When C2H4 on clean monoclinic ZrO2(-111) (non-dissociative adsorption, θ = 0.75 nm⁻²) is calculated with r2SCAN+rVV10, the shortest bond from adsorbate C to surface Zr is 2.94 angstrom, the largest adsorption-induced change in C-C bond length is 0.008 angstrom and the largest C-H bond length change upon adsorption is 0.003 angstrom.